| crystal | system | method | remark | ΔE_seg from a substitutional site in bulk CuAl2 (negative = attractive) [eV] |
|---|---|---|---|---|
| Ge substituting for Cu at the Σ5 (310)[001] symmetric tilt grain boundary in θ-CuAl2 | on an Cu site in the boundary plane, one solute per 0.91 nm² | r²SCAN | not checked against measurements | 0.03 |